## Nb$_2$Mn$_3$Fe (P6$_3$/mmc, #194)
DFT-r2SCAN results
elastic constant (C11): 273 GPa
elastic constant (C12): 80.5 GPa
elastic constant (C13): 77.5 GPa
elastic constant (C33): 245 GPa
elastic constant (C44): 101 GPa

## MgMnPdAu (F$\bar{4}$3m, #216)
DFT-r2SCAN results
states at Fermi level with spin-orbit coupling: 0.29 per eV per atom

## Sc$_8$Co$_2$Ru (C2/m, #12), 99Ru Mössbauer effect
DFT-r2SCAN results
isomer shift against Ru metal (Ru): 0.20 mm/s
quadrupole coupling (Ru): -0.43 mm/s
field gradient Vzz (Ru): -5.52 ×10²¹ V/m²
field gradient's asymmetry (Ru): 0.69

## Ni$_8$SnAs$_2$ (P$\bar{1}$, #2)
DFT-r2SCAN results
states at the Fermi level: 0.56 per eV per atom

## Lu$_2$HgO$_4$ (C2/m, #12)
DFT-r2SCAN results
energy above hull: 17 meV/atom
cohesive energy: 5.78 eV/atom
density: 10.39 g/cm³
formation energy with spin-orbit coupling: -2.857 eV/atom

## Zr$_4$AgAu$_3$ (P4mm, #99)
DFT-r2SCAN results
field gradient Vzz (Ag): -5.42 ×10²¹ V/m²
field gradient's asymmetry (Ag): 0.00

## NaCl-type ScSe
DFT-r2SCAN results
bulk modulus: 89 GPa

## AgBiSnSe3 (P21/m)
r2SCAN shifted to the HSE06 gap + SOC results
refractive index at 589 nm (nearly perpendicular to the bc plane): 4.51
refractive index at 589 nm (along b): 4.81
refractive index at 589 nm (at 3° from c): 4.69